Task: estimate the DFT-r2SCAN result for NdNi9Si2 (neodymium nickel silicide) (I41/amd, No. 141).
Answer: EFG Vzz (Si) 2.65 ×10²¹ V/m² and electric field gradient asymmetry η at the silicon nucleus 0.04

Q: What does DFT-r2SCAN give for ZrFe6Ge6 (zirconium iron germanide) (Immm, No. 71)?
A: The EFG Vzz (Zr) is -3.99 ×10²¹ V/m², the electric field gradient asymmetry η at the zirconium nucleus is 0.18, the absolute value of eQV_zz/h at the zirconium nucleus is 17.0 MHz and the highest nuclear quadrupole resonance frequency of zirconium is 5.06 MHz.

Q: What does r²SCAN+rVV10 give for LaY6Se8 (lanthanum yttrium selenide) (Fm-3m, No. 225)?
A: The EFG Vzz (La) is 0.00 ×10²¹ V/m², the EFG Vzz (Y) is -1.22 ×10²¹ V/m² and the electric field gradient asymmetry η at the yttrium nucleus is 0.96.

Task: estimate the r²SCAN+U+rVV10 result for Cs2NaCrCl6 (cesium sodium chromium chloride) (Fm-3m, No. 225).
Answer: EFG Vzz (Cs) 0.00 ×10²¹ V/m², EFG Vzz (Na) 0.00 ×10²¹ V/m², EFG Vzz (Cr) 0.00 ×10²¹ V/m², EFG Vzz (Cl) 12.6 ×10²¹ V/m², electric field gradient asymmetry η at the chlorine nucleus 0.00 and absolute value of eQV_zz/h at the chlorine nucleus 24.8 MHz